Q: What does PBEsol give for Co2Mo (Fd-3m, #227) (remark: without LO-TO splitting)?
A: The highest-frequency Γ mode without LO–TO splitting is 416 cm⁻¹.

Q: What does HSE12 give for NbOsBi (F-43m)?
A: The Hill-averaged Poisson ratio is 0.341, the polycrystalline longitudinal sound velocity is 4.643 km s⁻¹, the transverse wave speed cT in a polycrystalline solid is 2.280 km s⁻¹ and the ΘD (elastic) is 278.8 K.

Task: estimate the r²SCAN+rVV10 result for Mg5O6V (C2/m, #12).
Answer: formation energy from the elements -2.88 eV atom⁻¹

Measurements on KO3Ta (Pm-3m) find a band gap of 3.5 eV (n-type).
Task: estimate the HSE06 result for KO3Ta (Pm-3m, #221) (applied [110]–[001] shear of +3.6%).
Answer: calculated E_gap 3.44 eV

Q: What does r2SCAN give for CaSnN2 (I-42d)?
A: The lowest ω_opt(Γ) (< 0 if imaginary) is 155.1 cm⁻¹.

Task: estimate the PBEsol result for AlHgIS (P3m1, #156).
Answer: lattice parameter a 3.724 Å, unit-cell parameter c 9.557 Å, ρ_calc 5.590 g/cm^3, average nearest-neighbor distance ⟨dNN⟩ 2.707 Å and nearest-neighbor distance averaged over I atoms 2.457 Å

Task: estimate the HSE06 result for Mo3In (P4/mmm).
Answer: incompressibility 176 GPa

Q: What does PBEsol give for CaSiP2O8 (C2/m)?
A: The volume per atom is 11.0 A^3/atom.

Task: estimate the r2SCAN result for F4La3O4Y (I4mm, #107).
Answer: ρ_calc 5.792 g/cm^3, average nearest-neighbor distance ⟨dNN⟩ 2.392 Å, lattice parameter a 5.683 Å, unit-cell parameter c 11.46 Å, mean nearest-neighbour (NN) distance of yttrium for a coordination number of 8 2.409 Å and mean nearest-neighbour (NN) distance of lanthanum for a coordination number of 8 2.496 Å

Task: estimate the PBEsol result for MgCdGe2P4 (I-4) (remark: without LO-TO splitting).
Answer: highest-frequency Γ mode without LO–TO splitting 379 cm⁻¹

Task: estimate the PBEsol result for NiO8Re2 (P-3m1, #164).
Answer: magnetization M 0.18 Bohr magnetons per atom

Q: What does PET-OMat-S (machine-learned potential) give for AuBa4Zn (P4/mmm, #123)?
A: The lowest ω_opt(Γ) (< 0 if imaginary) is 19.75 cm⁻¹.

Task: estimate the r2SCAN result for Zr2CO (R-3m) (at 6 GPa).
Answer: mean density of states in a window of roughly ±0.2 eV centred on EF 0.276 states/eV per atom, average electron speed at the Fermi level 6.854 10⁵ m/s, Drude plasma energy ħω_p averaged over directions 6.046 eV, Drude plasma frequency for light polarized in the basal plane 6.916 eV, Drude plasma energy ħω_p along the c axis 3.743 eV and (ρλ)_avg over directions 11.75 10⁻¹⁶ Ω m²

Task: estimate the WC result for KNa2P (Pmmn, #59) (+0.75% (001) biaxial strain).
Answer: E_strained − E_unstrained 0.313 meV/atom and average in-plane stress (σxx + σyy)/2 (tensile > 0) 0.237 GPa

Q: What does r2SCAN give for AgPtSr6 (Amm2, #38)?
A: The mean density of states in a window of roughly ±0.2 eV centred on EF is 0.808 states/eV per atom.

Task: estimate the PBE0-1/3 result for HgMg5O6 (P-6m2, #187) (remark: doubtful: the result may have an error that comes from the set-up or the analysis).
Answer: 50th-percentile optical transition energy 10.69 eV

Q: What does HISS give for Au2SSnTe2 (P3m1, #156)?
A: The calculated E_gap is 0.00 eV.

Q: What does HSE06 give for LaRu2Cu2C (P4/mmm)?
A: The calculated E_gap is 0.00 eV.

Q: What does HISS+SOC give for Au2S3Sn (Cc, #9)?
A: The calculated smallest direct gap is 2.152 eV.

Task: estimate the TPSS result for Ba2NbO6Ta (Fm-3m, #225) (remark: doubtful: it includes the strain energy of another functional's geometry).
Answer: formation energy from the elements -2.90 eV atom⁻¹

Q: What does PBEsol give for Bi2Cs2O5 (P1, #1)?
A: The CBM effective mass is 2.32 m0.

Q: What does PET-OMAD-S (machine-learned potential) give for Nb3Ta8Zr (C2/m, #12)?
A: The volume per atom is 17.9 A^3/atom.

Task: estimate the HSE06 result for LiVSe3 (Cm).
Answer: calculated E_gap 1.44 eV

Task: estimate the optB88-vdW result for L10 IrTa.
Answer: calculated E_gap 0.00 eV